Simulation summary

Q: What does r2SCAN + spin-orbit coupling give for V8Cr2Mn (space group C2/m)?
A: The orbital magnetic moment of manganese with spins along the b axis is 0.007 μB and the Mn orbital magnetic moment (spin quantization axis along [403]) is 0.009 μB.

Q: What does r2SCAN + spin-orbit coupling give for HfCoRhIn (space group F-43m, #216)?
A: The m_orb(Rh) for M ∥ a is 0.007 μB.

Q: What does r2SCAN + spin-orbit coupling give for Sc2Co (space group I4/mcm, #140)?
A: The m_orb(Co) for M ∥ a is 0.042 μB.

Q: What does r2SCAN + spin-orbit coupling give for TaMnB3 (space group Cmcm, #63)?
A: The m_orb(Ta) for M ∥ c is -0.009 μB and the m_orb(Mn) for M ∥ c is 0.034 μB.

Q: What does r2SCAN + spin-orbit coupling give for Zr2Fe (space group C2/m, #12)?
A: The iron orbital moment m_orb for the [−0.03 0 1] spin direction is 0.042 μB.

Q: What does r2SCAN + spin-orbit coupling give for Cs2CeFe2O6 (space group R-3m)?
A: The cerium orbital moment m_orb for the [0.13 0.26 1] spin direction is -0.015 μB, the iron orbital moment m_orb for the [0.13 0.26 1] spin direction is 0.018 μB and the iron orbital moment m_orb for the [0.50 1 −0.02] spin direction is 0.014 μB.

Q: What does r2SCAN + spin-orbit coupling give for NaMnP (space group P4/nmm, #129)?
A: The m_orb(Mn) for M ∥ c is 0.007 μB and the m_orb(Mn) for M ∥ a is 0.007 μB.

Task: estimate the r2SCAN + spin-orbit coupling result for Mo2CoIr5 (space group Amm2).
Answer: orbital magnetic moment of cobalt with spins along the b axis 0.051 μB and m_orb(Co) for M ∥ a 0.060 μB

Task: estimate the r2SCAN + spin-orbit coupling result for MnZn15 (space group P-6m2, #187).
Answer: m_orb(Mn) for M ∥ c 0.013 μB and m_orb(Mn) for M ∥ a 0.011 μB

Q: What does r2SCAN + spin-orbit coupling give for Lu2MnO2Se2 (space group P-4m2, #115)?
A: The m_orb(Mn) for M ∥ c is 0.013 μB and the m_orb(Mn) for M ∥ a is 0.017 μB.

Q: What does r2SCAN + spin-orbit coupling give for VNiPt6 (space group P4/mmm, #123)?
A: The m_orb(Ni) for M ∥ c is 0.077 μB and the m_orb(Ni) for M ∥ a is 0.049 μB.

Q: What does r2SCAN + spin-orbit coupling give for Bi2MnTiO6 (space group Pm, #6)?
A: The manganese orbital moment m_orb for the [0.35 0 1] spin direction is 0.000 μB and the Mn orbital magnetic moment (spin quantization axis along [4 0 −1]) is 0.003 μB.

Q: What does r2SCAN + spin-orbit coupling give for NiPd2Cu2 (space group C2/m)?
A: The orbital magnetic moment of palladium with spins along the b axis is 0.010 μB, the m_orb(Ni) for M ∥ a is 0.068 μB and the m_orb(Pd) for M ∥ a is 0.009 μB.

Q: What does r2SCAN + spin-orbit coupling give for Mn3AlC (space group Pm-3m, #221)?
A: The m_orb(Mn) for M ∥ c is 0.007 μB, the m_orb(Al) for M ∥ c is -0.002 μB, the m_orb(C) for M ∥ c is -0.003 μB, the m_orb(Mn) for M ∥ a is 0.011 μB, the m_orb(Al) for M ∥ a is -0.001 μB and the m_orb(C) for M ∥ a is 0.000 μB.

Q: What does r2SCAN + spin-orbit coupling give for VPd4Al (space group P4/mmm)?
A: The orbital magnetic moment of vanadium with spins along the b axis is 0.019 μB.

Q: What does r2SCAN + spin-orbit coupling give for MnCo2ZnC (space group P4/mmm, #123)?
A: The m_orb(Zn) for M ∥ a is -0.002 μB and the m_orb(C) for M ∥ a is 0.001 μB.

Task: estimate the r2SCAN + spin-orbit coupling result for Fr2CoO3 (space group Cmcm, #63).
Answer: orbital magnetic moment of cobalt with spins along the b axis 0.040 μB

Task: estimate the r2SCAN + spin-orbit coupling result for Y2MnIr3 (space group R-3m, #166).
Answer: m_orb(Y) for M ∥ c -0.014 μB, m_orb(Mn) for M ∥ c 0.020 μB, m_orb(Ir) for M ∥ c -0.023 μB, m_orb(Y) for M ∥ a 0.003 μB and m_orb(Ir) for M ∥ a -0.018 μB

Q: What does r2SCAN + spin-orbit coupling give for Cs2MnF5 (space group P4/mmm)?
A: The m_orb(Mn) for M ∥ a is -0.003 μB.

Q: What does r2SCAN + spin-orbit coupling give for Fe2Pt6Au (space group C2/m, #12)?
A: The iron orbital moment m_orb for the [−0.30 0 1] spin direction is 0.076 μB, the gold orbital moment m_orb for the [−0.30 0 1] spin direction is 0.018 μB, the orbital magnetic moment of iron with spins along the b axis is 0.069 μB and the orbital magnetic moment of gold with spins along the b axis is 0.016 μB.

Task: estimate the r2SCAN + spin-orbit coupling result for FeON (space group I4/mmm).
Answer: orbital magnetic moment of iron with spins along the b axis 0.031 μB and iron orbital moment m_orb for the [1 0 0.02] spin direction 0.033 μB

Q: What does r2SCAN + spin-orbit coupling give for Cr2Rh8Pt (space group C2/m, #12)?
A: The chromium orbital moment m_orb for the [0.83 0 1] spin direction is 0.012 μB and the orbital magnetic moment of chromium with spins along the b axis is 0.017 μB.

Task: estimate the r2SCAN + spin-orbit coupling result for VCrRhPt (space group I-4m2, #119).
Answer: m_orb(Cr) for M ∥ c 0.003 μB and m_orb(Cr) for M ∥ a 0.012 μB

Task: estimate the r2SCAN + spin-orbit coupling result for NbFe2Pt3 (space group P4/mmm, #123).
Answer: m_orb(Fe) for M ∥ c 0.057 μB and m_orb(Fe) for M ∥ a 0.059 μB

Task: estimate the r2SCAN + spin-orbit coupling result for HgMnS2 (space group R-3m, #166).
Answer: m_orb(Mn) for M ∥ c 0.005 μB and m_orb(Mn) for M ∥ a 0.002 μB

Q: What does r2SCAN + spin-orbit coupling give for Sr2MnBr6 (space group P21/c, #14)?
A: The manganese orbital moment m_orb for the [1 0 0.12] spin direction is 0.014 μB and the orbital magnetic moment of manganese with spins along the b axis is 0.014 μB.

Q: What does r2SCAN + spin-orbit coupling give for HfNi3Pt4 (space group I4/mmm, #139)?
A: The m_orb(Hf) for M ∥ c is -0.012 μB, the m_orb(Pt) for M ∥ c is 0.044 μB and the m_orb(Pt) for M ∥ a is 0.046 μB.

Task: estimate the r2SCAN + spin-orbit coupling result for chromium ditelluride (CrTe2) (space group P63/mmc, #194).
Answer: m_orb(Cr) for M ∥ a 0.039 μB, m_orb(Te) for M ∥ a 0.013 μB, Cr orbital magnetic moment (spin quantization axis along [120]) 0.032 μB and Te orbital magnetic moment (spin quantization axis along [120]) 0.015 μB

Q: What does r2SCAN + spin-orbit coupling give for MgCoRhGa (space group F-43m, #216)?
A: The Rh orbital magnetic moment (spin quantization axis along [1 −1 1]) is 0.007 μB, the Ga orbital magnetic moment (spin quantization axis along [1 −1 1]) is -0.003 μB, the Rh orbital magnetic moment (spin quantization axis along [110]) is -0.001 μB and the Ga orbital magnetic moment (spin quantization axis along [110]) is 0.001 μB.

Q: What does r2SCAN + spin-orbit coupling give for CoZnSn (space group Cmcm, #63)?
A: The cobalt orbital moment m_orb for the [1 −0.69 0] spin direction is 0.074 μB.

Task: estimate the r2SCAN + spin-orbit coupling result for Ni2Pt9Ag (space group P4/mmm, #123).
Answer: m_orb(Ni) for M ∥ c 0.024 μB and m_orb(Ni) for M ∥ a 0.019 μB

Q: What does r2SCAN + spin-orbit coupling give for MnZrO4 (space group P2/c, #13)?
A: The orbital magnetic moment of manganese with spins along the b axis is -0.018 μB and the manganese orbital moment m_orb for the [−0.10 0 1] spin direction is -0.015 μB.